Simulation summary

crystal; case; method; remark; ⁷¹Ga quadrupolar coupling constant C_Q [MHz]
low-density a-InGaZnO4 (ρ = 4.75 g/cm³); "Ga atom (bonded to 4 O; 3.59 Å from the defect) at interstitial H (charge -1; as H on metal; nearest metals Ga at 1.6 Å, Ga at 3.3 Å, Zn at 3.5 Å, Zn at 3.5 Å and Ga at 3.6 Å)"; LAK on r2SCAN geometries; "such values missed their lab check; a learned potential made the glass; usually not the lowest form at this charge; includes a lasting rearrangement of the glass"; -17.5